DFT results

DFT (r2SCAN) run on 1T-Ta2CS2 finished: net spin moment = 0.00 μB per atom
r2SCAN+rVV10 run on tetragonal Cs1 H4 S4 Sc1 (I-4, no. 82) finished: net spin moment = 0.00 μB per atom